Computed values

We ran HSE on O_i at the SiO$_2$/Al$_{0.25}$Ga$_{0.75}$N interface for both polarities of Al$_{0.25}$Ga$_{0.75}$N (0.4 Å into the amorphous SiO2 from interface 2, the N face, (000-1), of Al0.25Ga0.75N against SiO2, bonded to 1 N + 1 Si at charge +1, bonded to 1 Al + 1 Ga + 1 Si at charge -2) (remark: one site in one model; a metastable level; not converged with the cell's size; this method missed its lab check) and found that its -1/-2 trap level above the Al$_{0.25}$Ga$_{0.75}$N valence band edge is 2.60 eV, its trap level (-1/-2) below E$_C$ of Al$_{0.25}$Ga$_{0.75}$N is 1.12 eV, its Fermi level above the amorphous SiO$_2$ VBM at which charge states -1 and -2 have equal formation energy is 3.46 eV and its conduction band minimum of amorphous SiO$_2$ minus the (-1/-2) charge transition level is 4.01 eV.